AgPaSe3 (Cmcm) was studied in r2SCAN+rVV10, where its enthalpy of formation equals -1.10 eV per atom. Within r2SCAN+rVV10, GdTi3Te6 (R-3) is found to have an enthalpy of formation of -1.01 eV per atom.